Crystal & Symmetry & Theory & Remark & Net magnetic moment [μB per atom] \\
\hline
trigonal BiIn3Te6 & P-31m & r2SCAN+rVV10 & - & 0.00 \\
rhombohedral Na2Ni3Cl8 & R-3m & r2SCAN+U & the magnetic order is undecided & 0.00 \\
hexagonal Hf2Co3Si & P6_3/mmc & DFT-r2SCAN & - & 0.00 \\
LiZn2AlTe4 & I-42m & r2SCAN+rVV10 & - & 0.00 \\